| Compound | Space group | Case | Theory | Remark | Calculated band gap [eV] |
|---|---|---|---|---|---|
| Ir3PtGeSi3 | Pm | - | SCAN | - | 0.00 |
| Si5Ge7 | Cm | under an applied pressure of 1 GPa | GFN1-xTB (tight binding) | doubtful: the gap is so narrow that the bands may be crossed or inverted | 0.04 |